Calculated properties

Formula & Symmetry & System & Functional & Remark & Result \\
\hline
LaAuAgGe2 & I-4m2 & Ni substituting for Au, 20% Ni & r2SCAN meta-GGA & - & density of states within about 0.4 eV of the Fermi level 0.301 states/eV per atom \\
(100)-oriented ordered InP0.2As0.8 surface & No. 44 & 4.3 Å thick film & HSE06 hybrid DFT & - & electron affinity 3.32 eV \\
Sc2Pt2In intermetallic & No. 127 & - & HSE06 hybrid DFT & - & computed band gap 0.00 eV \\
neptunium rhodium germanide NpRh2Ge2 & No. 139 & (100) surface, 4.0 Å thick film & DFT-LDA & - & work function 4.32 eV \\
FeCo4 intermetallic & No. 87 & (110) surface, 8.8 Å thick film & r2SCAN meta-GGA & - & surface energy 2.85 J/m² \\
uranium copper arsenide UCuAs2 & No. 129 & (100) surface, 3.9 Å thick film & HSE06 hybrid DFT & - & magnetic moment 0.41 μB per atom \\
Y21Se13Cl & No. 143 & - & HISS & - & density of states within about 0.4 eV of the Fermi level 0.558 states/eV per atom \\
Hf2Cu2Ga intermetallic & No. 127 & (101) surface, 13.2 Å thick film & r2SCAN meta-GGA & - & work function 3.67 eV \\
hafnium niobium molybdenum nitride HfNb4MoN6 & No. 146 & P dopant on a N site (P_N) (site 1 of 2), 1 out of 24 & HSE06 hybrid DFT & doubtful: it includes the strain energy of another functional's geometry & substitution energy 3.63 eV \\
barium silver nitride Ba4Ag2N & - & thin film exposing the (010) face, roughly 12 angstroms thick, using the ordered phase's crystallographic axes, outermost barium atoms replaced by lead & HISS & - & density of states within about 0.2 eV of the Fermi level 0.531 states/eV per atom \\
strontium rhodium antimonide Sr6RhSb2 & - & thin film exposing the (10-10) face, roughly 8 angstroms thick, using the ordered phase's crystallographic axes, outermost strontium atoms replaced by calcium & HSE06 hybrid DFT & - & computed band gap 0.00 eV \\
SnSbAs2 & No. 160 & Al dopant on a Sn site (Al_Sn), 1 out of 7 & DFT-LDA & - & density of states within about 0.4 eV of the Fermi level 0.359 states/eV per atom \\
scandium tungsten carbide Sc2W2C3 & No. 12 & (001) surface, 10.3 Å thick film & r2SCAN meta-GGA & - & surface energy 2.28 J/m² \\
PbSnSTe & No. 2 & As dopant on a Te site (As_Te) (next to 4 Pb and 2 Sn), 1 out of 8 & HSE06 hybrid DFT & - & computed gap between filled and empty levels 0.000 eV \\
MgNbCo2 intermetallic & No. 225 & (110) surface, 10.6 Å thick film & DFT-LDA & - & density of states within about 0.2 eV of the Fermi level 0.857 states/eV per atom; largest spin moment on one atom 0.000 μB \\
Ti4TaN4 & I4/m & (100) surface, 10.0 Å film & GAM & - & density of states within about 0.2 eV of the Fermi level 0.550 states/eV per atom \\
L12 PdCu3 & No. 221 & As dopant on a Cu site (As_Cu), dopant: As, 16.7% & rVV10 & - & density of states within about 0.4 eV of the Fermi level 0.394 states/eV per atom \\
barium strontium uranium oxide Ba2SrUO6 & No. 148 & neutral missing Ba atom (V_Ba), 30-atom supercell & PBEsol+U+D3(BJ)-ATM & doubtful: the moment doesn't fit the electron count, so bands are partly filled on this k-mesh & computed widest gap near the Fermi level 3.236 eV; computed gap between filled and empty levels 0.000 eV \\
(010)-oriented ordered Cd0.6Zn0.4Te surface & No. 8 & 8.9 Å thick film & HSE06 hybrid DFT & - & electron affinity 3.43 eV \\
Mo2CrS2Se4 & P3m1 & Sb substituting for Se (site 2 of 4), 1 in 16 & rVV10 & doubtful & substitution energy 1.71 eV \\
211 MAX phase Nb2AlC & - & Ge dopant on a Nb site (Ge_Nb), 1 out of 16 & r2SCAN meta-GGA & - & lattice constant a 3.096 Å; lattice constant c 14.10 Å; mean distance from the doped site to its 3 nearest neighbours 2.576 Å; change in volume per atom 0.471 % \\
potassium sodium niobium selenide K2NaNbSe4 & No. 121 & (100) surface, 4.0 Å thick film & GGA-PBEsol & - & ionization energy 5.67 eV \\
molybdenum iron silicide MoFe3Si2 & No. 123 & - & AM05 & - & density of states within about 0.4 eV of the Fermi level 0.655 states/eV per atom \\
MnGeTe3 & R-3 & sheet, 1 layer & r2SCAN meta-GGA & - & work function 5.08 eV \\